Computed values

a-HfO₂ with a surface OH coverage of 6.7 per nm², reaction [C4H9O3P]H* + Hf(OtBu)4 → [C4H9O3P]Hf(OtBu)3* + tBuOH (Hf(OtBu)4 = tetrakis(tert-butoxo)hafnium) at a full inhibitor layer of butylphosphonic acid (bound by BuPO3H2 + OH* → PC4H10O3* + H2O; 3.3 per nm²), less one molecule per cell,, surface cell area 1.19 nm², p = 10 Pa; transition-state theory on optB88-vdW//r²SCAN+rVV10 (remark: not checked against measurements; one patch of a glass that a learned potential made; other bonds change too; with estimated vibrations); common logarithm of the rate coefficient for the reverse process (per second) at 250 °C: 7.3; E_A (Arrhenius) for volatile product desorption at 250 °C: 0.88 eV; log10[k_des(product) (s⁻¹)] at 250 °C: 10.6
low-cristobalite SiO₂ (101) facet terminated by single silanols at 4.9/nm², C atom (in C6H15O3Si; bonded to 3 H and C; one of 3 alike) of the adsorbed product of the step O-H* + Si(OEt)4 → O-Si(OEt)3* + EtOH, surface coverage 0.61 nm⁻²; r²SCAN ΔSCF on r²SCAN+rVV10 geometries (remark: its lab check passed, but had no case like this; the product may have lower forms); C 1s BE (vs. E_vac of the adsorbate-free surface, one-point calibration to experiment): 290.35 eV
IGZO in No. 10, interstitial H, cation-ordered supercell, global-minimum configuration found per charge state; HSE06 (remark: not checked against measurements); P_min (q = +1, E_F at VBM), lowest principal value of the elastic dipole tensor P_ij (P > 0 for expansion): 1.3 eV; intermediate principal component of the defect elastic dipole in charge state +1, Fermi energy at the valence-band maximum, positive for a defect that expands the host: 4.4 eV; elastic dipole tensor, max. principal value (q = +1, E_F at VBM, > 0 for expansion): 9.9 eV
bare Mo(110), MoOCl4 adsorbed on a full inhibitor layer of butanal (bound by butanal → C4H7O* + ½ H2; 5.9 per nm²), 1.54 nm² cell, gas at 10 Pa; transition-state theory on optB88-vdW//r²SCAN+rVV10 (remark: not checked against measurements; each molecule is taken to wait as the bound ion; the adsorbed precursor is ionized, so this holds only at about one per cell; with estimated vibrations); lg θ_eq for molecular adsorption at 400 °C, with no reactions considered: -0.1
O(2×2)/Ru(0001) surface with hcp-site O at 1/4 ML coverage, surface Ru atom (bonded to 9 Ru, and to I and Hf of the adsorbate; 1.1 Å below the adsorbate-free surface's top heavy atom; one of 2 alike) beside intact adsorbed HfI4, surface coverage 0.99 nm⁻²; PBEsol ΔSCF on r²SCAN+rVV10 geometries (remark: its lab check passed, but had no case like this; partly dissociated, with a bond stretched by over 18%; a bond of the surface opens); Fermi-referenced Ru 3d5/2 XPS binding energy calibrated to a single measured peak: 279.74 eV; Ru 3d5/2 chemical shift referenced to the substrate's own Ru 3d5/2 line: -0.25 eV
bare silicon (100) with p(2×2) dimer buckling, one impact of a neutral 35 eV Ar atom, 0° off normal, aimed 0.1 Å from the uppermost Si, initial line of flight 0.10 Å from top Si and 1.82 Å from Si at depth 1.4 Å, T_sub = 0 K, at the time step with the largest force on the projectile; r2SCAN (remark: not checked against measurements; one trajectory, not a mean); potential energy referenced to the undisturbed surface and a distant projectile: 13.77 eV
clean Cu(110) surface after uptake of 2.8 Br atoms/nm², reaction HBr(g) → Br(surface) + 1/2 H2(g), 0.72 nm² surface cell; RPBE//r²SCAN+rVV10 (remark: r2SCAN+rVV10 missed its lab check); mean differential reaction energy over the range from zero to this coverage: -1.15 eV
sapphire (alumina), missing O atom complexed with Ge replacing Al, charge 0, spin 1/2, about C1 symmetry, nucleus: O with 4 Al at 1.85 to 1.97 Å, 3.91 Å from the atom with the most spin; HSE06; principal component of A(¹⁷O) with the smallest absolute value: -46.3 MHz; ¹⁷O HFC principal value A_ii (second largest in magnitude): -46.5 MHz; ¹⁷O A-tensor eigenvalue of largest magnitude: -62.2 MHz; A_iso^core(¹⁷O): 3.35 MHz